Calculated properties

* the reaction CH2OH* → HCHO* + H* on Ni/Si-terminated NiSi(111): optB88-vdW//rev-vdW-DF2 (remark: not checked against measurements) reaction energy with each species adsorbed separately -1.11 eV
* amorphous SiO<sub>2</sub> with 4.1 OH/nm², band of the rock of CH3 bonded to N (the 3rd highest in wavenumber of 3 such; 4 modes per cell) at the reacting site before the step O-H* + O-Hf(C5H5)(NMe2)2* → (O)2Hf(C5H5)(NMe2)* + HNMe2 (earlier: HfCp(NMe2)3 binds at O-H and loses NMe2 as HNMe2), 1.5 nm² surface cell: r²SCAN+rVV10 (remark: such values missed their lab check in r2SCAN+rVV10; one small patch, and a learned potential made the glass) intensity-weighted ⟨ν̃_harm⟩ 1072 1/cm, harmonic wavenumber ν̃ of the deuterated analogue (D instead of H) 832 1/cm
* gas-phase dissociation n-C3F7OCF=CF2 → CF3CF2CFOCFCF2 + F, parent molecule: perfluoro(propyl vinyl ether): ωB97M-V//ωB97X-D3(BJ) (remark: not checked against measurements) bond dissociation energy (BDE) at 0 K 5.19 eV
* clean (110) facet of W, reaction HfCp(NMe2)3 → Hf(C5H5)(NMe2)2* + NMe2* (HfCp(NMe2)3 = (cyclopentadienyl)tris(dimethylamido)hafnium) at a full inhibitor layer of benzotriazole (bound by benzotriazole → C6H5N3*; 2.0 per nm²), surface cell area 1.48 nm²: r²SCAN+rVV10 (remark: an unconfirmed saddle) Bader partial charge on the reacting W atom in the transition-state structure 0.54 e, Bader partial charge on the reacting Hf atom in the transition-state structure 2.26 e, Bader partial charge on the reacting N atom in the transition-state structure -1.16 e